Calculated properties

Task: estimate the PET-OMat-S (machine-learned potential) result for CaCd$_5$Se$_6$ (calcium cadmium selenide) (C2/m, monoclinic).
Answer: Voigt–Reuss–Hill shear modulus 27.08 GPa, E$_{Hill}$ 69.41 GPa, Poisson's ratio (Hill) 0.281, longitudinal wave speed c$_L$ in a polycrystal 3.809 km s⁻¹, polycrystalline shear wave velocity 2.100 km s⁻¹ and Debye temperature Θ$_D$ from the average sound velocity 240.7 K

Task: estimate the HSE06+D3 result for C$_2$H$_9$N$_4$O$_4$P (Cc, monoclinic) (remark: doubtful).
Answer: effective mass of electrons 3.01 m_0

Q: What does GGA-PBEsol give for Bi$_3$In$_3$SSe$_7$ (R3m, rhombohedral)?
A: The volume per atom is 29.5 Å³/atom.

Q: What does GGA-PBEsol give for ZnGaF$_5$ (zinc gallium fluoride) (Immm, orthorhombic)?
A: The volume per atom is 12.8 Å³/atom.

Task: estimate the HSE result for FeMnNi$_3$Pd$_2$Pt (Pm, monoclinic) (remark: doubtful: the cell isn't fully relaxed).
Answer: computed band gap 0.00 eV

Q: What does GGA-PBEsol give for HgMg$_2$Se$_2$Te (Cm, monoclinic)?
A: The computed band gap is 0.98 eV.

Q: What does evGW0@PBEsol give for AuCl$_3$ (gold trichloride) (P2$_1$/c, monoclinic) (at 2 GPa) (remark: doubtful: the result may have an error that comes from the set-up or the analysis)?
A: The computed smallest direct gap is 2.936 eV.

Task: estimate the LDA result for CaGeO$_8$Te$_2$ (R$\bar{3}$m, rhombohedral).
Answer: electronic density of states near the Fermi level (within about 0.4 eV) 0.224 states/eV per atom

Task: estimate the SevenNet-l3i5+D3(BJ) (machine-learned potential) result for Bi$_2$O$_8$SbTa (P2/c, monoclinic).
Answer: bulk modulus K 114 GPa

Q: What does LDA+SOC give for LiVSe2 (P-3m1) (at 4 GPa)?
A: The electronic density of states near the Fermi level (within about 0.2 eV) is 1.102 states/eV per atom, the largest atomic spin magnetic moment is 1.475 μ_B and the maximum absolute site-resolved orbital moment m$_{orb}$ is 0.083 μ_B.

Q: What does LAK give for Pb$_2$FeTaO$_6$ (lead ferrotantalate) (Pmm2, orthorhombic) (-1% uniaxial strain along [001]) (remark: not the ground state)?
A: The net magnetic moment μ is 0.50 μB per atom.

Q: What does r²SCAN give for V2ReAl (P42/mmc)?
A: The 589 nm reflectivity is 57.64 % and the refractive index n (λ = 193 nm) is 1.143.

Q: What does r²SCAN give for PtB (platinum monoboride) (I4/mmm, tetragonal) (+5.4% shear strain between [110] and [001])?
A: The average nearest-neighbor distance ⟨d$_{NN}$⟩ is 1.932 Å, the smallest first-neighbour distance of boron is 1.708 Å and the longest B bond length in the first coordination shell is 1.708 Å.

Task: estimate the r²SCAN result for Ga3Al2P4Sb (Imm2) (+3% biaxial strain in the (001) plane).
Answer: hole effective mass (harmonic mean over directions) 0.267 m_0, strain energy per atom 15.14 meV per atom and mean in-plane stress σ$_∥$ (positive = tensile) 3.586 GPa

Task: estimate the r²SCAN result for SeSn$_3$Te$_2$ (P$\bar{3}$m1, trigonal) (-0.5% uniaxial strain along [0001]).
Answer: computed band gap 0.00 eV

Q: What does GGA-PBEsol give for intermetallic TiCo$_7$ (Fm$\bar{3}$m, cubic) (-1.5% biaxial strain in the (001) plane)?
A: The strain energy per atom is 4.431 meV per atom and the mean in-plane stress σ$_∥$ (positive = tensile) is -4.271 GPa.

Q: What does HSE06+D3 give for CS2 (Pnma) (at 2 GPa)?
A: The longest S bond length in the first coordination shell is 1.540 Å and the ΔV/V$_0$ is -22.69 %.

Task: estimate the GGA-PBEsol result for LuAgMo$_2$O$_8$ (lutetium silver molybdenum oxide) (P$\bar{3}$m1, trigonal) (at 5 GPa).
Answer: volume per atom 15.0 Å³/atom

Task: estimate the r²SCAN+D3(BJ) result for ordered HfSe$_{1.75}$Te$_{0.25}$ (P3m1, trigonal).
Answer: mass per unit volume 7.457 g/cc, average nearest-neighbor distance ⟨d$_{NN}$⟩ 2.684 Å, unit cell dimension a 3.774 Å, unit-cell edge length c 25.17 Å and average distance from the Hf site to its 6 nearest neighbors 2.694 Å

Q: What does GGA-PBEsol give for intermetallic TiFe$_2$Cd (P4/mmm, tetragonal) (remark: doubtful)?
A: The elastic stiffness constant C$_{12}$ is 110.9 GPa, the elastic stiffness constant C$_{13}$ is 98.82 GPa, the elastic stiffness constant C$_{33}$ is 209.1 GPa, the elastic stiffness constant C$_{44}$ is 80.88 GPa, the largest atomic spin magnetic moment is 1.616 μ_B and the Poisson's ratio (Hill) is 0.288.

Task: estimate the EAM (force field) result for Pt3Pd5 (I-4m2).
Answer: bulk modulus K 253 GPa

Q: What does GGA-PBEsol give for rhombohedral dichromium triselenide (R$\bar{3}$, rhombohedral) (-3% biaxial strain in the (0001) plane, other dimensions held)?
A: The average nearest-neighbor distance ⟨d$_{NN}$⟩ is 2.448 Å, the smallest first-neighbour distance of selenium is 2.443 Å and the longest Se bond length in the first coordination shell is 2.535 Å.

Q: What does PET-OMat-S (machine-learned potential) give for intermetallic NbNiCo$_2$ (P4/mmm, tetragonal) (remark: without LO-TO splitting)?
A: The ω$_{max}$(Γ) is 247 1/cm.

Q: What does r²SCAN give for PdSi$_2$ (palladium silicide) (Fm$\bar{3}$m, cubic)?
A: The volume per atom is 16.0 Å³/atom.